scalar-relativistic MP2 gives the isolated neutral H–P diatomic system (state: lowest found, energy reference: free atoms) (remark: not checked against measurements) a pair potential V(r) at r = 0.05 Å of 3137.4 eV, a pair potential V(r) at r = 0.07 Å of 2019.9 eV, a pair potential V(r) at r = 0.1 Å of 1217.6 eV, a pair potential V(r) at r = 0.125 Å of 861.6 eV, a pair potential V(r) at r = 0.15 Å of 637.0 eV and a pair potential V(r) at r = 0.2 Å of 382.4 eV.